Simulation summary

triclinic MnP3O9 (space group P-1, triclinic) by r2SCAN+U shifted to the HSE06 gap -> index of refraction at 589 nm for light polarized 30° from the c-axis 1.64, refractive index for 589 nm light polarised at an angle of 27° to the a-axis 1.67, 589 nm refractive index along an indicatrix axis inclined at 41° to b 1.77
kyanite-type Al2GeO5 (space group P-1) by r2SCAN -> per-atom electron population of the occupied Al(3p) states 0.7, normalized first moment of the occupied Al 3p projected density of states about the VBM -3.86 eV, per-atom electron population of the occupied Ge(4s) states 0.6, normalized first moment of the occupied Ge 4s projected density of states about the VBM -7.66 eV, per-atom electron population of the occupied Ge(4p) states 1.0, normalized first moment of the occupied Ge 4p projected density of states about the VBM -4.51 eV
Pb2MgPuO6 (space group P21/c) by r2SCAN+U -> Pu local moment 2.04 μB
Sc5Ir6Ga (space group Immm) by r2SCAN -> ρλ product along the least favorable axis 68.0 ×10⁻¹⁶ Ω m²